First-principles data

Calculations on the dissociation of adsorbed MoO₂F₂ into adsorbed MoO₂F and F on Al-precovered Mo(110) (14.3 Al atoms per nm²) (1.12 nm² cell) with harmonic transition-state theory on RPBE//rev-vdW-DF2 (remark: may be too fast, as any rise to the separated fragments isn't counted) yield a log10 of the reactive sticking coefficient at 300 °C of 0.0.
With harmonic transition-state theory on RPBE//rev-vdW-DF2, we obtain for the reaction Ru(MeCp)2* → Ru(cyclo[C(CH2)CHCHCHCH])(MeCp)* + H* on Ru(0001) precovered with 7.5 NH per nm² (1.59 nm² cell) (remark: the layer has a lower arrangement that the search missed; any barrier to entering the layer is left out; may be too fast, as any rise to the separated fragments isn't counted) a log10 of the probability of reaction per impinging gas molecule at 300 °C, provided the layer does not block it of -24.5.
With harmonic transition-state theory on RPBE//rev-vdW-DF2, we obtain for the reaction Ir(MeCp)(chd)* → Ir(cyclo[CH2CHCHCHCHCH])(MeCp)* + H* on Ir(211) precovered with 1.6 (MeCp) per nm² (1.82 nm² cell, chd: 1,3-cyclohexadiene) (remark: may be too fast, as any rise to the separated fragments isn't counted) a log10 of the probability of reaction per impinging gas molecule at 300 °C, provided the layer does not block it of -27.2.
With harmonic transition-state theory on r2SCAN+rVV10//rev-vdW-DF2, we obtain for the reaction Rh(acac)(cod)* → Rh(cod)* + acac* on Rh(111) precovered with 7.6 O per nm² (1.57 nm² cell, acac: acetylacetonate, cod: 1,5-cyclooctadiene) (remark: the same calculation in rev-vdW-DF2 missed its lab check on clean surfaces' barriers; the layer has a lower arrangement that the search missed; the layer rearranges into a higher form than its reference, and a lower one may exist; the search may have missed a lower arrangement of the layer; the slab's lower magnetic state isn't used; may be too fast, as any rise to the separated fragments isn't counted) a log10 of the probability of reaction per impinging gas molecule at 300 °C, provided the layer does not block it of 0.0.
With harmonic transition-state theory on rev-vdW-DF2, we obtain for the reaction Al(C2H5)3* → Al(C2H5)2* + C2H5* on Al/Ir-terminated IrAl(110) precovered with 9.8 F per nm² (1.02 nm² cell) (remark: this method missed its lab check on clean surfaces' barriers; the layer has a lower arrangement that the search missed; the saddle has no imaginary mode on a rigid slab; the surface itself rearranges; the search may have missed a lower arrangement of the layer; may include a further rebuilding of the surface; any barrier to entering the layer is left out; may be too fast, as any rise to the separated fragments isn't counted) a log10 of the probability of reaction per impinging gas molecule at 300 °C, provided the layer does not block it of 0.0.
With harmonic transition-state theory on rev-vdW-DF2, we obtain for the reaction SiH3N(CH3)2* → N(CH3)2* + SiH3* on Co/Si-terminated CoSi(100) precovered with 1.3 iPr-amd per nm² (1.56 nm² cell, iPr-amd: N,N'-diisopropylacetamidinate) (remark: this method missed its lab check on clean surfaces' barriers; the program warned about an electronic state; only an estimate, as no saddle converged; may be too fast, as any rise to the separated fragments isn't counted) a log10 of the probability of reaction per impinging gas molecule at 300 °C, provided the layer does not block it of -4.7.